Computed values

## Cu₂AgNi in No. 99
EAM (force field) results
cell volume per atom: 13.3 Å3/atom

## NbP in No. 109, +3% equibiaxial strain in (110)
SevenNet-0 (machine-learned potential) results
cell volume per atom: 16.8 Å3/atom